DFT results

| crystal | space group | case | method | remark | result |
|---|---|---|---|---|---|
| ferroelectric orthorhombic HfO2 | - | complex formed by a Ti substitutional on Hf and an interstitial H atom, charge -2, C1 symmetry, local vibrational mode: the 2nd highest of 3 | DFT-r2SCAN | - | fraction of the mode's kinetic energy localized on the defect's H atom 0.97 |
| bromellite (BeO) | - | complex formed by a B substitutional on Be and a F substitutional on O, charge 0, C1 symmetry, local vibrational mode: the only one | DFT-r2SCAN | may lie within the host's longitudinal optical band | fraction of the mode's kinetic energy localized on the defect's B atom 0.47; fraction of the mode's kinetic energy on one O atom 1.46 Å from the defect B atom 0.22; kinetic energy fraction of the mode localized on a Be neighbor at 1.95 Å from the defect B 0.04; kinetic energy fraction of the mode localized on a Be neighbor at 1.87 Å from the defect B 0.04; fraction of the mode's kinetic energy on one O atom 1.60 Å from the defect B atom 0.02; inclination to the c axis of the motion of the boron atom in the defect 69 deg |
| monoclinic ZrO2 | P21/c | Mg on Zr's site next to N on O's site, charge +3, at a 3-fold site of O, C1 symmetry, local vibrational mode: the 2nd highest of 3, mainly a stretch of O-N | DFT-r2SCAN | - | fraction of the mode's kinetic energy localized on the defect's N atom 0.62; fraction of the mode's kinetic energy on one O atom 1.27 Å from the defect N atom 0.29; fraction of the mode's kinetic energy on one O atom 1.26 Å from the defect N atom 0.07 |
| zinc-blende InP | F-43m, #216 | complex formed by a Be substitutional on In and a Sn substitutional on In, charge 0, Cs symmetry, local vibrational mode: the 4th highest of 6, in a phonon gap | DFT-r2SCAN | - | kinetic energy fraction of the mode localized on a P neighbor at 2.28 Å from the defect Be 0.42; fraction of the mode's kinetic energy localized on the defect's Be atom 0.13; kinetic energy fraction of the mode localized on the larger contributor of the 2 P neighbors at 2.26 Å from the defect Be 0.12; kinetic energy fraction of the mode localized on a P neighbor at 2.32 Å from the defect Be 0.06; mode KE fraction on one P at 2.26 Å from defect Be (lower of 2 values) 0.03; fraction of the mode's kinetic energy on a nearby Sn atom 0.02 |
| bixbyite In2O3 | Ia-3 | Al on In's site next to N on O's site, charge 0, C1 symmetry, local vibrational mode: the 2nd highest of 3, in a phonon gap | DFT-r2SCAN | - | fraction of the mode's kinetic energy on one O atom 1.95 Å from the defect Al atom 0.03; fraction of the mode's kinetic energy on one In atom 2.43 Å from the defect N atom 0.02 |
| wurtzite GaN | - | complex formed by a Be substitutional on Ga and a Si substitutional on Ga, charge 0, Cs symmetry, local vibrational mode: the 9th highest of 9, shared by the defect's Si and Be, in a phonon gap | DFT-r2SCAN | - | fraction of the mode's kinetic energy localized on the defect's Be atom 0.34; fraction of the mode's kinetic energy localized on the defect's Si atom 0.24; fraction of the mode's kinetic energy on one N atom 1.76 Å from the defect Si atom 0.09; fraction of the mode's kinetic energy on one N atom 1.79 Å from the defect Si atom 0.03; fraction of the mode's kinetic energy on one N atom 1.78 Å from the defect Si atom 0.03; inclination to the c axis of the motion of the beryllium atom in the defect 12 deg |
| alpha-Al2O3 | R-3c | C on O's site next to Zr on Al's site, charge +1, C1 symmetry, local vibrational mode: the only one | DFT-r2SCAN | may lie within the host's longitudinal optical band | fraction of the mode's kinetic energy localized on the defect's C atom 0.53; fraction of the mode's kinetic energy on one Al atom 1.98 Å from the defect C atom 0.09; fraction of the mode's kinetic energy on one Al atom 1.97 Å from the defect C atom 0.06; inclination to the c axis of the motion of the carbon atom in the defect 50 deg |
| zinc-blende AlAs | - | complex formed by a C substitutional on As and a Te substitutional on As, charge 0, Cs symmetry, local vibrational mode: the 9th highest of 13 found about its light atoms, mostly of atoms other than the defect's C, in a phonon gap | DFT-r2SCAN | further local modes may be missing | fraction of the mode's kinetic energy on an Al atom 2.03 Å from the defect's C (largest fraction among 3 such atoms) 0.26; proportion of the vibrational mode's kinetic energy carried by an Al neighbour 2.03 Å away from the C of the defect (2nd greatest share of 3 such neighbours) 0.23; fraction of the mode's kinetic energy on an Al atom 2.03 Å from the defect's C (3rd largest fraction among 3 such atoms) 0.10; fraction of the mode's kinetic energy on one Al atom 2.00 Å from the defect C atom 0.09; fraction of the mode's kinetic energy on a nearby Al atom 0.03 |
| 2H-MoS2 | P63/mmc | vacancy of S next to interstitial H, 2H polytype, at the measured lattice, charge +1, C3v symmetry, local vibrational mode: the highest of 2 | DFT-r2SCAN | - | fraction of the mode's kinetic energy localized on the defect's H atom 0.99; inclination to the c axis of the motion of the hydrogen atom in the defect 0 deg |
| diamond cubic Si | Fd-3m, #227 | complex formed by a substitutional Sn impurity and an interstitial C atom, charge -1, Cs symmetry, local vibrational mode: the 2nd highest of 4 found about its light atoms | DFT-r2SCAN | the defect has a further local mode, which wasn't calculated | fraction of the mode's kinetic energy localized on the defect's C atom 0.74; kinetic energy fraction of the mode localized on a Si neighbor at 1.76 Å from the defect C 0.18; kinetic energy fraction of the mode localized on a Si neighbor at 1.79 Å from the defect C 0.07; angle between ⟨100⟩ and the displacement of the defect C atom 20 deg |
| cubic Y2O3 | Ia-3 | N on O's site next to a vacancy of O, charge +1, C1 symmetry, local vibrational mode: the only one, mainly a stretch of Y-N | DFT-r2SCAN | - | fraction of the mode's kinetic energy localized on the defect's N atom 0.74; kinetic energy fraction of the mode localized on an Y neighbor at 2.17 Å from the defect N 0.03; angle between ⟨111⟩ and the displacement of the defect N atom 27 deg |
| hexagonal La2O3 | P-3m1 | Al on La's site next to N on O's site, charge +2, at a 4-fold site of O, C1 symmetry, local vibrational mode: the 2nd highest of 5 | DFT-r2SCAN | - | fraction of the mode's kinetic energy localized on the defect's Al atom 0.44; KE(O)/KE(mode) for O at 1.78 Å from defect Al (higher ratio of 2 such atoms) 0.28; fraction of the mode's kinetic energy on an O atom 1.78 Å from the defect's Al (smaller fraction of 2 such atoms) 0.23; inclination to the c axis of the motion of the aluminum atom in the defect 84 deg |
| zinc-blende GaAs | F-43m | B on Ga's site next to Cu on Ga's site, charge -1, Cs symmetry, local vibrational mode: the 3rd highest of 3 | DFT-r2SCAN | - | fraction of the mode's kinetic energy localized on the defect's B atom 0.94; KE(As)/KE(mode) for As at 2.19 Å from defect B (higher ratio of 2 such atoms) 0.02; fraction of the mode's kinetic energy on an As atom 2.19 Å from the defect's B (smaller fraction of 2 such atoms) 0.02; angle between ⟨110⟩ and the displacement of the defect B atom 2 deg |
| 4H-SiC | P63mc | N on C's site next to P on Si's site, 4H polytype, charge 0, Cs symmetry, local vibrational mode: the highest of 3, mostly of atoms other than the defect's P and N, in a phonon gap | DFT-r2SCAN | - | kinetic energy fraction of the mode localized on the larger contributor of the 2 C neighbors at 1.80 Å from the defect P 0.36; mode KE fraction on one C at 1.80 Å from defect P (lower of 2 values) 0.25; kinetic energy fraction of the mode localized on a Si neighbor at 2.51 Å from the defect P 0.08; kinetic energy fraction of the mode localized on a Si neighbor at 2.52 Å from the defect P 0.05; fraction of the mode's kinetic energy localized on the defect's P atom 0.04 |
| rhombohedral AlLaO3 | - | complex formed by an interstitial H atom and an interstitial H atom, charge 0, Ci symmetry, local vibrational mode: the 2nd highest of 5, a hindered rotation of H2, far from harmonic | DFT-r2SCAN | - | fraction of the mode's kinetic energy on the other of the two defect H atoms 0.51; fraction of the mode's kinetic energy on one of the two H atoms of the defect 0.49; vibration angle from the c-axis for the other defect H atom 54 deg |
| wurtzite AlN | P63mc, #186 | complex formed by a Li substitutional on Al and an interstitial H atom, charge -1, C3v symmetry, local vibrational mode: the 2nd highest of 2, mostly of atoms other than the defect's H and Li, in a phonon gap | DFT-r2SCAN | - | fraction of the mode's kinetic energy on one N atom 2.36 Å from the defect Li atom 0.14; fraction of the mode's kinetic energy on an N atom 1.92 Å from the defect's Li (largest fraction among 3 such atoms) 0.09; proportion of the vibrational mode's kinetic energy carried by an N neighbour 1.92 Å away from the Li of the defect (2nd greatest share of 3 such neighbours) 0.07; fraction of the mode's kinetic energy on an N atom 1.92 Å from the defect's Li (3rd largest fraction among 3 such atoms) 0.06; fraction of the mode's kinetic energy on an Al atom 2.57 Å from the defect's Li (largest fraction among 3 such atoms) 0.03; fraction of the mode's kinetic energy on one N atom 1.01 Å from the defect H atom 0.03 |